Computed values

When the Ta₃Sn/InGaP₂(001) interface is calculated with r²SCAN, the interface energy E_int is 0.34 J/m^2.
We ran r2SCAN+rVV10 with HSE06 band edges on α-W(100) on an AgYTe₂(001) substrate (remark: this method failed a lab check: a barrier's change between two metals on one substrate) and found that its Schottky barrier height for electrons is 0.39 eV and its Schottky barrier height for holes is 1.04 eV.
When the LaScₓIn₁₋ₓO₃ (x = 0.25)–SrHfₓSn₁₋ₓO₃ (x = 0.75) heterointerface on a (001) SrHf₀.₇₅Sn₀.₂₅O₃ substrate is calculated with a dielectric-dependent hybrid with spin–orbit coupling, the valence band offset of LaSc₀.₂₅In₀.₇₅O₃ with respect to SrHf₀.₇₅Sn₀.₂₅O₃ is 0.770 eV, the calculated energy gap of LaSc₀.₂₅In₀.₇₅O₃ is 5.475 eV and the calculated energy gap of SrHf₀.₇₅Sn₀.₂₅O₃ is 6.666 eV.
We ran r2SCAN+rVV10 with HSE06 band edges on an AgCoO₂(0001)/ScAl₃N₄(010) [wurtzite (11-20)] stack and found that its valence band offset of AgCoO₂ with respect to ScAl₃N₄ is 1.70 eV and its conduction band offset of AgCoO₂ with respect to ScAl₃N₄ is -0.54 eV.
When Pm-3n W(111) on Fd-3m Ge(111) is calculated with r2SCAN+rVV10 (remark: this method failed a lab check: work of separation), the W_sep is 3.86 J/m^2.
When a CuGaSe₂(110)/CuCl(110) stack is calculated with r2SCAN+rVV10 (remark: this method missed its lab check), the valence band offset of CuGaSe₂ with respect to CuCl is -0.05 eV and the conduction band offset of CuGaSe₂ with respect to CuCl is -0.37 eV.
When a RbHgF₃(110)/CuGaSe₂(110) stack is calculated with r2SCAN+rVV10 with HSE06 band edges, the valence band offset of RbHgF₃ with respect to CuGaSe₂ is -1.56 eV and the conduction band offset of RbHgF₃ with respect to CuGaSe₂ is -0.70 eV.
When Si₃N₄(0001) (α-silicon nitride type) covered by Ir(111) is calculated with r2SCAN+rVV10, the equilibrium interface separation d_eq is 2.03 angstrom.
When P63/mmc Be(10-10) on P21/c ZrO2(11-1) is calculated with r2SCAN+rVV10 (remark: this method failed a lab check: work of separation), the W_sep is 1.28 J/m^2.
We ran r2SCAN+rVV10 on LaOF(100) on a ZnSnP₂(110) substrate and found that its W_sep is 1.29 J/m^2, its closest atomic contact across the interface is 2.06 angstrom and its interface dipole Δ is -2.81 eV.
When the AlₓGa₁₋ₓN (x = 0.0625)–AlₓGa₁₋ₓN (x = 0.4375) heterointerface on a (0001) GaN substrate is calculated with HSE06 with spin–orbit coupling (remark: this method failed a lab check: barrier for holes), the valence band offset of Al₀.₀₆₂₅Ga₀.₉₃₇₅N with respect to Al₀.₄₃₇₅Ga₀.₅₆₂₅N is 0.231 eV.
When monolayer antimonene on NbSe2 is calculated with r2SCAN+rVV10 with HSE06 band edges (remark: this method failed a lab check: a barrier's change between two contacts, against spectra), the Schottky barrier height for electrons is 1.454 eV and the Schottky barrier height for holes is 0.015 eV.